{"compound": "trigonal RbLi₂ScSb₂", "space_group": "P3̄m1, no. 164", "method": "r2SCAN+rVV10", "ab-plane hole mass [m_0]": 1.4, "effective mass of holes in the c direction [m_0]": 0.19}
{"compound": "Cu3GeSe2S2", "space_group": "C2", "method": "DFT (r2SCAN)", "ħω_p (intraband, unscreened) [eV]": 2.92, "energy of the lowest-lying plasmon [eV]": 1.26, "width of the transparency window above the plasmon [eV]": 0.00, "α_s (opaque sample) [%]": 69, "visible light transmission (VLT) through a 10 nm film [%]": 62, "spectral width of the hyperbolic regime [eV]": 0.00}
{"compound": "monoclinic TlHgBr₅", "space_group": "C2/c, no. 15", "method": "r2SCAN+rVV10", "average Bader charge of Tl [e]": 1.09, "average Bader charge of Hg [e]": 0.78, "average Bader charge of Br [e]": -0.37}
{"compound": "tetragonal Ba₂Rh₂GeSi", "space_group": "P4mm, no. 99", "method": "r2SCAN+rVV10", "number of 4p electrons per germanium atom in filled states": 3.2, "mean energy of the filled germanium 4p states measured from the Fermi level [eV]": -2.98, "number of 3p electrons per silicon atom in filled states": 3.1, "mean energy of the filled silicon 3p states measured from the Fermi level [eV]": -3.09}
{"compound": "monoclinic CaMo(BO₃)₂", "space_group": "C2/c, no. 15", "method": "r2SCAN+U", "hydrostatic pressure coefficient of the energy gap [meV/GPa]": -0.1, "calculated band gap volume deformation potential [eV]": 0.02, "calculated hydrostatic deformation potential of the lowest direct gap (dE/d ln V) [eV]": -0.69, "logarithmic derivative of the magnetic moment with respect to volume": 0.10, "bulk modulus [GPa]": 111}
{"compound": "tetragonal ZrIr₄Ga₃", "space_group": "P4/mmm, no. 123", "method": "DFT (r2SCAN)", "Fermi-level DOS including spin-orbit effects [per eV per atom]": 0.31}
{"compound": "rhombohedral Ba₂PtCu", "space_group": "R3m, no. 160", "method": "r2SCAN+rVV10", "bulk elastic modulus [GPa]": 21}
{"compound": "KPuO2", "space_group": "P63/mmc", "method": "DFT (r2SCAN)", "saturation magnetisation μ_0M_s [T]": 0.84}
{"compound": "orthorhombic Cs₂LiScSb₂", "space_group": "Ibam, no. 72", "method": "r2SCAN+rVV10", "number of 5p electrons per cesium atom in filled states": 6.0, "DOS-weighted average of E − E_VBM over occupied Cs 5p states [eV]": -9.57, "number of 3d electrons per scandium atom in filled states": 1.7, "DOS-weighted average of E − E_VBM over occupied Sc 3d states [eV]": -1.20, "number of 5s electrons per antimony atom in filled states": 1.7, "DOS-weighted average of E − E_VBM over occupied Sb 5s states [eV]": -8.06}
{"compound": "vysotskite (palladium monosulfide)", "method": "DFT (r2SCAN)", "energy separation ΔE to the next valence band [eV]": 0.00}
{"compound": "orthorhombic Y₄Au₃Zn", "space_group": "Pmm2, no. 25", "method": "DFT (r2SCAN)", "average Bader volume per Y atom [Å³]": 16.7, "average Bader volume per Au atom [Å³]": 32.0, "average Bader volume per Zn atom [Å³]": 27.0}
{"compound": "tetragonal Ta₅Se₂", "space_group": "I4/mmm, no. 139", "method": "r2SCAN+rVV10", "single-crystal elastic constant C11 [GPa]": 234, "single-crystal elastic constant C12 [GPa]": 132, "single-crystal elastic constant C13 [GPa]": 34.5, "single-crystal elastic constant C33 [GPa]": 85.5, "single-crystal elastic constant C44 [GPa]": 27.7, "single-crystal elastic constant C66 [GPa]": 94.9}
{"compound": "cubic KBiF₆ (potassium hexafluorobismuthate(V))", "space_group": "Ia3̄, no. 206", "method": "DFT (r2SCAN)", "electron effective mass m* [m_0]": 1.50}
{"compound": "hexagonal CePdZn", "space_group": "P6̄2m, no. 189", "method": "DFT (r2SCAN)", "zz component of the Zn electric-field-gradient tensor in its principal axis system [×10²¹ V/m²]": 1.98, "Zn quadrupolar asymmetry parameter η_Q": 0.47, "absolute value of eQV_zz/h at the zinc nucleus [MHz]": 5.84, "maximum zinc nuclear quadrupole resonance (NQR) frequency [MHz]": 1.69}
{"compound": "trigonal Ca₂Au₇Al₁₂", "space_group": "P3̄, no. 147", "method": "DFT (r2SCAN)", "450 nm reflectance [%]": 57, "550 nm reflectance [%]": 56, "633 nm reflectance [%]": 62, "650 nm reflectance [%]": 63}
{"compound": "monoclinic CuInSn", "space_group": "C2/m, no. 12", "method": "DFT (r2SCAN)", "formation energy per atom [eV per atom]": 0.05}
{"compound": "Sr4RhGe", "space_group": "C2/c", "method": "DFT (r2SCAN)", "logarithmic derivative of the magnetic moment with respect to volume": -0.65, "bulk modulus [GPa]": 25.5}
{"compound": "monoclinic Y₃Mg₇Ir₄", "space_group": "C2/m, no. 12", "method": "DFT (r2SCAN)", "atomic volume [A^3/atom]": 20.3}
{"compound": "monoclinic Ce₂UPu₃P₆", "space_group": "C2/m, no. 12", "method": "DFT (r2SCAN)", "saturation magnetisation μ_0M_s [T]": 0.78, "spin polarization of the density of states at the Fermi level [%]": 83}
{"compound": "monoclinic Rb₂KErCl₆", "space_group": "P2₁/c, no. 14", "method": "r2SCAN+rVV10", "d_NN(Er–Cl) [angstrom]": 2.60, "d_NN(K–Cl) [angstrom]": 3.00, "d_NN(Rb–Cl) [angstrom]": 3.26}
{"compound": "monoclinic PtRh₃Se₈", "space_group": "C2/m, no. 12", "method": "r2SCAN+rVV10", "formation energy per atom [eV per atom]": -0.46}
{"compound": "V3Cr2Fe", "space_group": "P4/mmm", "method": "DFT (r2SCAN)", "Cr local moment [μB]": 1.67, "Fe local moment [μB]": 2.21}
{"compound": "orthorhombic Ba₂NbN₃", "space_group": "Cmce, no. 64", "method": "DFT (r2SCAN)", "formation energy per atom [eV per atom]": -1.25}
{"compound": "CoAuSn4", "space_group": "P4/mmm", "method": "DFT (r2SCAN)", "bulk modulus [GPa]": 68.7}